Compound & Symmetry & System & Functional & Remark & Result \\
\hline
W & Im-3m & C trapped at a vacancy, C next to 5 W, including the vacancy's formation, C taken from CH4 with release of H2 & r2SCAN+rVV10 on rescaled r2SCAN geometries & not checked against measurements & solution energy (without zero-point energy) 4.81 eV; solution energy (with zero-point energy from r2SCAN) 4.25 eV \\
W$_{2}$C & P-31m, trigonal & carbon-site cobalt (CoC), energetically preferred inequivalent site, rich-limit μ set by the bulk elements or by vacancies forming spontaneously, secondary compounds excluded & PBEsol on r2SCAN geometries & not checked against measurements & solution energy (W-rich, Co from bulk Co) 3.28 eV; solution energy (C-rich, Co from bulk Co) 3.49 eV \\
NiSi & Pnma & He trapped at a vacancy of Ni, He next to 6 Si and 4 Ni, including the vacancy's formation, He taken from He gas, removed Ni referred to the pure element & r2SCAN+rVV10 on rescaled r2SCAN geometries & not checked against measurements & solution energy (without zero-point energy) 4.32 eV; solution energy (with zero-point energy from r2SCAN) 4.43 eV \\
WC & P-6m2 & Mn on C's site, rich limits set by the pure elements or spontaneous vacancies, ignoring other compounds & optB86b-vdW on r2SCAN geometries & not checked against measurements & solution energy (W-rich, Mn from bulk Mn) 4.71 eV; solution energy (C-rich, Mn from bulk Mn) 5.20 eV \\
extra Sb atom in organosilicate glass (SiCOH) with one methyl group to each Si & - & charge state q = -1, electron chemical potential at midgap, average over the cells' most stable sites & r2SCAN+rVV10 on r2SCAN geometries & not checked against measurements; the glass is a bond-switching model & solution energy (against bulk Sb) 3.46 eV; solution energy (against a free Sb atom) 0.67 eV \\
interstitially incorporated Cu in amorphous MgAl$_{2}$O$_{4}$ & - & charge state q = +2, electron chemical potential at midgap, average over the cells' most stable sites & DD-PBE0 on r2SCAN geometries & not checked against measurements; a learned potential made the glass & solution energy (against a free Cu atom) -1.55 eV \\
Nb2N & P-31m & Cu on N's site, the lowest of the inequivalent sites, rich limits set by the pure elements or spontaneous vacancies, ignoring other compounds & r²SCAN & not checked against measurements & solution energy (Nb-rich, Cu from bulk Cu) 2.93 eV; solution energy (N-rich, Cu from bulk Cu) 6.09 eV \\
interstitially incorporated Cu in amorphous Ta$_{2}$N & - & largest-void insertion with ionic relaxation, mean of the per-site values & RPBE on r2SCAN geometries & not checked against measurements; a learned potential made the glass; the glass settled further at some sites & solution energy (against bulk Cu) 0.06 eV \\
AlRh & Pm-3m, cubic & C bound to the Al vacancy, C coordinated by 1 Al and 4 Rh, vacancy formation energy included, C referenced to diamond and removed Al to elemental Al & r2SCAN+rVV10 on rescaled r2SCAN geometries & not checked against measurements & solution energy (without zero-point energy) 6.08 eV \\
reduced-density amorphous SiO$_{2}$ & - & one CO molecule, lowest-energy site in one cell, centered 3.05 Å from the nearest atom of the pristine glass, shortest contact C–O 2.93 Å & PBE0-D3(BJ) on r2SCAN+rVV10 geometries & not checked against measurements; the glass is a bond-switching model & solution energy (from the free gas, negative if bound) -0.27 eV \\
Ti$_{2}$N & P4$_{2}$/mnm, tetragonal & titanium-site copper (CuTi), chemical potentials bounded by the elemental phases or spontaneous vacancy formation, competing compounds not considered & PBEsol on r2SCAN geometries & not checked against measurements & solution energy (Ti-rich, Cu from bulk Cu) 3.28 eV; solution energy (N-rich, Cu from bulk Cu) 1.07 eV \\
a-GeS$_{2}$ & - & one He atom, lowest-energy site in one cell, centered 3.74 Å from the nearest atom of the pristine glass, shortest contact He–S 3.74 Å & rev-vdW-DF2 on r2SCAN+rVV10 geometries & not checked against measurements; a learned potential made the glass & solution energy (from the free gas, negative if bound) -0.05 eV \\
WSi$_{2}$ & I4/mmm, tetragonal & tungsten-site sodium (NaW), chemical potentials bounded by the elemental phases or spontaneous vacancy formation, competing compounds not considered & optB86b-vdW on r2SCAN geometries & not checked against measurements; may not be converged with the cell's size & solution energy (W-rich, Na from bulk Na) 3.91 eV; solution energy (Si-rich, Na from bulk Na) 2.99 eV \\
interstitially incorporated Ta in amorphous Ta$_{75}$Si$_{25}$ & - & largest-void insertion with ionic relaxation, mean of the per-site values & PBEsol on r2SCAN geometries & not checked against measurements; a learned potential made the glass & solution energy (against bulk Ta) 1.47 eV \\
amorphous hydrogenated silicon carbonitride (a-SiCN:H) containing 21 at.% hydrogen (Si$_{46}$N$_{32}$C$_{26}$H$_{28}$ model) & - & one NO molecule, lowest-energy site in one cell, centered 2.16 Å from the nearest atom of the pristine glass, shortest contact O–H 2.21 Å & r2SCAN+rVV10 & not checked against measurements; the glass is a bond-switching model; the search can miss sites where the gas takes an electron or reacts; for the intact gas, which may also react with the glass & solution energy (from the free gas, negative if bound) -0.16 eV; zero-point correction to the solution energy 0.04 eV \\
interstitially incorporated Ir in amorphous Si$_{3}$N$_{4}$ & - & charge state q = +1, electron chemical potential at midgap, average over the cells' most stable sites & HSE06 on r2SCAN geometries & not checked against measurements; a learned potential made the glass; the guest binds to a flaw of the glass in some cells & solution energy (against a free Ir atom) -4.00 eV \\
an extra Ir atom in amorphous HfO2 & - & charge 0, mean over cells' lowest sites & PBEsol on r2SCAN geometries & not checked against measurements; a learned potential made the glass; the glass settled further in some cells & solution energy (against bulk Ir) 3.71 eV; solution energy (against a free Ir atom) -4.67 eV \\
V & Im-3m & C trapped at a vacancy, C next to 6 V, including the vacancy's formation, C taken from CH4 with release of H2 & r²SCAN & not checked against measurements; run without spin, though r2SCAN would give the crystal moments & solution energy (without zero-point energy) 2.34 eV; solution energy (with zero-point energy) 1.79 eV \\
Al$_{2}$Cu & I4/mcm, tetragonal & aluminum-site iridium (IrAl), chemical potentials bounded by the elemental phases or spontaneous vacancy formation, competing compounds not considered & PBEsol on r2SCAN geometries & not checked against measurements & solution energy (Cu-rich, Ir from bulk Ir) -0.46 eV; solution energy (Al-rich, Ir from bulk Ir) -0.19 eV \\
phosphorus-doped oxide (PSG) with 1 P per 8 Si (Si$_{32}$P$_{4}$O$_{74}$ cell) & - & one CO2 molecule, lowest-energy site in one cell, centered 2.7 Å from the nearest atom of the pristine glass, shortest contact C–O 2.86 Å & r2SCAN on r2SCAN+rVV10 geometries & not checked against measurements; the glass is a bond-switching model; bonds of the glass change & solution energy (from the free gas, negative if bound) -0.10 eV \\
interstitial molybdenum impurity in amorphous hydrogenated silicon-rich nitride (SiN:H, 13% H) & - & charge state q = +3, electron chemical potential at midgap, average over the cells' most stable sites & PBEsol on r2SCAN geometries & not checked against measurements; the glass is a bond-switching model; charge or spin leaves the guest in some cells; an electronic state is unsure & solution energy (against bulk Mo) 4.94 eV; solution energy (against a free Mo atom) -2.18 eV \\
interstitial Mo atom in amorphous SiOC with 9% C and no H & - & charge state q = +3, electron chemical potential at midgap, average over the cells' most stable sites & r2SCAN+rVV10 on r2SCAN geometries & not checked against measurements; the glass is a bond-switching model & solution energy (against bulk Mo) 7.67 eV; solution energy (against a free Mo atom) 1.68 eV \\
WN & Pm-3m, cubic & nickel interstitial ($\mathrm{Ni_{i}}$) & PBEsol on r2SCAN geometries & not checked against measurements & solution energy (against bulk Ni) 1.64 eV \\
a-Ta$_{2}$O$_{5}$ & - & one H2O molecule, lowest-energy site in one cell, centered 2.08 Å from the nearest atom of the pristine glass, shortest contact H–O 1.52 Å & r2SCAN+rVV10 & not checked against measurements; a learned potential made the glass; for the intact gas, which may also react with the glass & solution energy (from the free gas, negative if bound) -1.32 eV; zero-point correction to the solution energy 0.10 eV \\
interstitially incorporated Ru in amorphous Al$_{2}$SiO$_{5}$ & - & charge state q = +1, electron chemical potential at midgap, average over the cells' most stable sites & r2SCAN+rVV10 on r2SCAN geometries & not checked against measurements; a learned potential made the glass & solution energy (against bulk Ru) 3.62 eV; solution energy (against a free Ru atom) -3.05 eV \\
Ir & Fm-3m, cubic & bound vacancy–sulfur pair, S coordination: 8 Ir, incl. E$_{f}$(vacancy), S source: H$_{2}$S, H$_{2}$ released & PBEsol on rescaled r2SCAN geometries & not checked against measurements & solution energy (without zero-point energy) 2.39 eV; solution energy (with zero-point energy from r2SCAN) 2.30 eV \\
an extra Tl atom in hydrogenated amorphous silicon nitride (SiN:H) with 20% H & - & charge +1, Fermi level at mid-gap, mean over cells' lowest sites & DD-PBE0 on r2SCAN geometries & not checked against measurements; the glass is a bond-switching model; the guest binds to a flaw of the glass in some cells & solution energy (against a free Tl atom) -1.00 eV \\
interstitially incorporated W in amorphous W$_{50}$Si$_{20}$N$_{30}$ & - & largest-void insertion with ionic relaxation, mean of the per-site values & r²SCAN & not checked against measurements; a learned potential made the glass; the glass settled further at some sites & solution energy (against bulk W) 0.62 eV \\
V2N & P-31m & interstitial H, most stable site, H taken from H2 gas & RPBE on rescaled r2SCAN geometries & not checked against measurements & solution energy (without zero-point energy) 0.09 eV; solution energy (with zero-point energy from r2SCAN) 0.12 eV \\
TaC & Fm-3m, cubic & silicon interstitial ($\mathrm{Si_{i}}$) & optB86b-vdW on r2SCAN geometries & not checked against measurements & solution energy (against bulk Si) 7.36 eV \\
Ta$_{2}$C & P-3m1, trigonal & cobalt interstitial ($\mathrm{Co_{i}}$) & optB86b-vdW on r2SCAN geometries & not checked against measurements & solution energy (against bulk Co) 3.72 eV \\
ScAl$_{3}$ & Pm-3m, cubic & Cl bound to the Al vacancy, vacancy creation plus Cl insertion beside 8 Al and 4 Sc, HCl dissociating to supply Cl and give off H$_{2}$, removed Al at the pure element's chemical potential & RPBE on rescaled r2SCAN geometries & not checked against measurements & solution energy (without zero-point energy) 2.47 eV; solution energy (with zero-point energy from r2SCAN) 2.44 eV \\